Calculated properties

Compound & Symmetry & Theory & Result \\
\hline
Zn$_2$Ga$_2$Sn & I4/mmm & DFT-r2SCAN & absorptive part of the interband relative permittivity at 3 eV 11; absorptive part of the interband relative permittivity at 5 eV 2.2 \\
YScPdCu & Amm2 & DFT-r2SCAN & absorptive part of the interband relative permittivity at 0.5 eV 72; absorptive part of the interband relative permittivity at 0.75 eV 63; absorptive part of the interband relative permittivity at 1 eV 35; absorptive part of the interband relative permittivity at 1.25 eV 29; absorptive part of the interband relative permittivity at 1.5 eV 18; absorptive part of the interband relative permittivity at 2 eV 13 \\
V$_4$C$_3$As & P6$_3$/mmc & DFT-r2SCAN & absorptive part of the interband relative permittivity at 0.5 eV 67; absorptive part of the interband relative permittivity at 0.75 eV 61; absorptive part of the interband relative permittivity at 1 eV 64; absorptive part of the interband relative permittivity at 1.25 eV 54; absorptive part of the interband relative permittivity at 1.5 eV 33; absorptive part of the interband relative permittivity at 2 eV 21 \\
NbNi$_6$Zn & P4/mmm & DFT-r2SCAN & absorptive part of the interband relative permittivity at 3 eV 18; absorptive part of the interband relative permittivity at 5 eV 7.3 \\
NbRuRhZn & F-43m & DFT-r2SCAN & absorptive part of the interband relative permittivity at 0.5 eV 42; absorptive part of the interband relative permittivity at 0.75 eV 32; absorptive part of the interband relative permittivity at 1 eV 33; absorptive part of the interband relative permittivity at 1.25 eV 30; absorptive part of the interband relative permittivity at 1.5 eV 28; absorptive part of the interband relative permittivity at 2 eV 28 \\
Ca2Zn3Ga4Ge & P-4m2 & DFT-r2SCAN & absorptive part of the interband relative permittivity at 3 eV 22; absorptive part of the interband relative permittivity at 5 eV 5.9 \\
VGa$_3$ & I4/mmm & DFT-r2SCAN & absorptive part of the interband relative permittivity at 3 eV 24; absorptive part of the interband relative permittivity at 5 eV 20 \\
Y4PtAuSe2 & P2/m & r2SCAN+rVV10 & absorptive part of the interband relative permittivity at 3 eV 4.7; absorptive part of the interband relative permittivity at 5 eV 9.9 \\
La$_2$Au$_{15}$Sn$_2$ & R-3m & DFT-r2SCAN & absorptive part of the interband relative permittivity at 0.5 eV 121; absorptive part of the interband relative permittivity at 0.75 eV 61; absorptive part of the interband relative permittivity at 1 eV 38; absorptive part of the interband relative permittivity at 1.25 eV 23; absorptive part of the interband relative permittivity at 1.5 eV 17; absorptive part of the interband relative permittivity at 2 eV 13 \\
Rb$_2$SbBr$_6$ & Fm-3m & r2SCAN+rVV10 & absorptive part of the interband relative permittivity at 3 eV 1.5; absorptive part of the interband relative permittivity at 5 eV 3.1 \\
MgPdAuZn & Pmmm & DFT-r2SCAN & absorptive part of the interband relative permittivity at 3 eV 6.2; absorptive part of the interband relative permittivity at 5 eV 4.2 \\
Ti2MoFe5B2 & P4/mbm & DFT-r2SCAN & absorptive part of the interband relative permittivity at 0.5 eV 4.3; absorptive part of the interband relative permittivity at 0.75 eV 11; absorptive part of the interband relative permittivity at 1 eV 26; absorptive part of the interband relative permittivity at 1.25 eV 45; absorptive part of the interband relative permittivity at 1.5 eV 42; absorptive part of the interband relative permittivity at 2 eV 44 \\
HfZr2Ru3 & P4/mmm & DFT-r2SCAN & absorptive part of the interband relative permittivity at 0.5 eV 24; absorptive part of the interband relative permittivity at 0.75 eV 39; absorptive part of the interband relative permittivity at 1 eV 27; absorptive part of the interband relative permittivity at 1.25 eV 25; absorptive part of the interband relative permittivity at 1.5 eV 24; absorptive part of the interband relative permittivity at 2 eV 23 \\
Y$_5$Rh$_4$Cu & P4/mmm & DFT-r2SCAN & absorptive part of the interband relative permittivity at 3 eV 8.4; absorptive part of the interband relative permittivity at 5 eV 9.5 \\
VRhAl$_2$ & P4/mmm & DFT-r2SCAN & absorptive part of the interband relative permittivity at 3 eV 13; absorptive part of the interband relative permittivity at 5 eV 6.3 \\
V$_{12}$Rh$_3$Pt & Pmmm & DFT-r2SCAN & absorptive part of the interband relative permittivity at 3 eV 17; absorptive part of the interband relative permittivity at 5 eV 9.3 \\
Ca$_3$Mg$_2$Ag & Cmmm & DFT-r2SCAN & absorptive part of the interband relative permittivity at 3 eV 5.2; absorptive part of the interband relative permittivity at 5 eV 2.2 \\
TiNiRuIr & Pmmm & DFT-r2SCAN & absorptive part of the interband relative permittivity at 0.5 eV 58; absorptive part of the interband relative permittivity at 0.75 eV 46; absorptive part of the interband relative permittivity at 1 eV 43; absorptive part of the interband relative permittivity at 1.25 eV 40; absorptive part of the interband relative permittivity at 1.5 eV 38; absorptive part of the interband relative permittivity at 2 eV 43 \\
Sc3AuN & C2/c & DFT-r2SCAN & absorptive part of the interband relative permittivity at 3 eV 9.3; absorptive part of the interband relative permittivity at 5 eV 8.6 \\
Pd$_2$CuSn & P4/mmm & DFT-r2SCAN & absorptive part of the interband relative permittivity at 3 eV 9.2; absorptive part of the interband relative permittivity at 5 eV 6.7 \\
Ti5Nb2Mo4 & P-1 & DFT-r2SCAN & absorptive part of the interband relative permittivity at 0.5 eV 137; absorptive part of the interband relative permittivity at 0.75 eV 79; absorptive part of the interband relative permittivity at 1 eV 54; absorptive part of the interband relative permittivity at 1.25 eV 37; absorptive part of the interband relative permittivity at 1.5 eV 29; absorptive part of the interband relative permittivity at 2 eV 24 \\
Mg$_2$Ag$_3$Zn & Cmmm & DFT-r2SCAN & absorptive part of the interband relative permittivity at 0.5 eV 117; absorptive part of the interband relative permittivity at 0.75 eV 60; absorptive part of the interband relative permittivity at 1 eV 17; absorptive part of the interband relative permittivity at 1.25 eV 8.4; absorptive part of the interband relative permittivity at 1.5 eV 6.6; absorptive part of the interband relative permittivity at 2 eV 11 \\
Ni$_7$Ge & Fm-3m & DFT-r2SCAN & absorptive part of the interband relative permittivity at 0.5 eV 143; absorptive part of the interband relative permittivity at 0.75 eV 81; absorptive part of the interband relative permittivity at 1 eV 55; absorptive part of the interband relative permittivity at 1.25 eV 40; absorptive part of the interband relative permittivity at 1.5 eV 34; absorptive part of the interband relative permittivity at 2 eV 19 \\
Cu$_3$Zn$_{13}$ & Amm2 & DFT-r2SCAN & absorptive part of the interband relative permittivity at 3 eV 18; absorptive part of the interband relative permittivity at 5 eV 3.7 \\
Y$_3$Ni$_2$Ga$_7$ & Cmmm & DFT-r2SCAN & absorptive part of the interband relative permittivity at 0.5 eV 41; absorptive part of the interband relative permittivity at 0.75 eV 41; absorptive part of the interband relative permittivity at 1 eV 39; absorptive part of the interband relative permittivity at 1.25 eV 41; absorptive part of the interband relative permittivity at 1.5 eV 35; absorptive part of the interband relative permittivity at 2 eV 15 \\
CaIrGe$_3$ & I4mm & DFT-r2SCAN & absorptive part of the interband relative permittivity at 0.5 eV 42; absorptive part of the interband relative permittivity at 0.75 eV 36; absorptive part of the interband relative permittivity at 1 eV 35; absorptive part of the interband relative permittivity at 1.25 eV 37; absorptive part of the interband relative permittivity at 1.5 eV 45; absorptive part of the interband relative permittivity at 2 eV 14 \\
Au$_4$InSn$_5$ & Immm & DFT-r2SCAN & absorptive part of the interband relative permittivity at 0.5 eV 95; absorptive part of the interband relative permittivity at 0.75 eV 82; absorptive part of the interband relative permittivity at 1 eV 68; absorptive part of the interband relative permittivity at 1.25 eV 51; absorptive part of the interband relative permittivity at 1.5 eV 34; absorptive part of the interband relative permittivity at 2 eV 18 \\
SrCu$_6$Sb$_2$ & P4/mmm & DFT-r2SCAN & absorptive part of the interband relative permittivity at 0.5 eV 27; absorptive part of the interband relative permittivity at 0.75 eV 33; absorptive part of the interband relative permittivity at 1 eV 30; absorptive part of the interband relative permittivity at 1.25 eV 17; absorptive part of the interband relative permittivity at 1.5 eV 18; absorptive part of the interband relative permittivity at 2 eV 11 \\
K$_2$LiZnF$_6$ & Fm-3m & DFT-r2SCAN & absorptive part of the interband relative permittivity at 3 eV 1.7; absorptive part of the interband relative permittivity at 5 eV 0.00 \\
Mg$_2$NiAuN & P4/mmm & DFT-r2SCAN & absorptive part of the interband relative permittivity at 3 eV 8.9; absorptive part of the interband relative permittivity at 5 eV 5.5 \\
In3Ga4 & I4/mmm & DFT-r2SCAN & absorptive part of the interband relative permittivity at 0.5 eV 215; absorptive part of the interband relative permittivity at 0.75 eV 72; absorptive part of the interband relative permittivity at 1 eV 50; absorptive part of the interband relative permittivity at 1.25 eV 50; absorptive part of the interband relative permittivity at 1.5 eV 40; absorptive part of the interband relative permittivity at 2 eV 15 \\
La2In3Si2 & C2/m & DFT-r2SCAN & absorptive part of the interband relative permittivity at 3 eV 15; absorptive part of the interband relative permittivity at 5 eV 7.7 \\